Task: estimate the ωB97M-V//ωB97X-D3(BJ) result for the gas-phase dissociative ionization e⁻ + Sc(NH2)(OiPr)2 → Sc(NH2)(OiPr)⁺ + OiPr + 2 e⁻ (remark: not checked against measurements).
Answer: thermochemical threshold at 0 K 10.65 eV

Task: estimate the ωB97M-V//ωB97X-D3(BJ) result for the gas-phase dissociative electron attachment e⁻ + La(NMe2)2(OH) → La(NMe2)(OH)⁻ + NMe2 (remark: not checked against measurements).
Answer: thermochemical threshold at 0 K 2.79 eV

Task: estimate the r²SCAN-D4//ωB97X-D3(BJ) result for the gas-phase dissociative ionization e⁻ + AsMe2(tBu) → AsMe2 + tBu⁺ + 2 e⁻ (remark: not checked against measurements).
Answer: thermochemical threshold at 0 K 8.91 eV

Q: What does B2GP-PLYP-D3(BJ)//ωB97X-D3(BJ) give for the gas-phase dissociative electron attachment e⁻ + BCl2(iPr-amd) → BCl(iPr-amd) + Cl⁻ (iPr-amd: N,N'-diisopropylacetamidinato) (remark: not checked against measurements)?
A: The thermochemical threshold at 0 K is 0.94 eV.

Q: What does PBE0-D3(BJ)//ωB97X-D3(BJ) give for the gas-phase dissociative electron attachment e⁻ + MoO2(NH2)(iPr-amd) → MoO2(NH2) + iPr-amd⁻ (iPr-amd: N,N'-diisopropylacetamidinato) (remark: not checked against measurements)?
A: The thermochemical threshold at 0 K is 2.00 eV.

Task: estimate the B2GP-PLYP-D3(BJ)//ωB97X-D3(BJ) result for the gas-phase DEA channel V(NCO)4 + e⁻ → V(NCO)3⁻ + NCO (remark: not checked against measurements).
Answer: thermochemical threshold at 0 K 0.54 eV

Q: What does B2GP-PLYP-D3(BJ)//ωB97X-D3(BJ) give for the gas-phase dissociative electron attachment e⁻ + TiCl3(dmp) → TiCl3 + dmp⁻ (dmp: 3-dimethylaminopropyl) (remark: not checked against measurements)?
A: The thermochemical threshold at 0 K is 3.06 eV.

Task: estimate the B2GP-PLYP-D3(BJ)//ωB97X-D3(BJ) result for the ionizing electron–Cr(CO)4(NH3) collision producing Cr(CO)4 + NH3⁺ + 2e in the gas phase (remark: not checked against measurements).
Answer: thermochemical threshold at 0 K 11.63 eV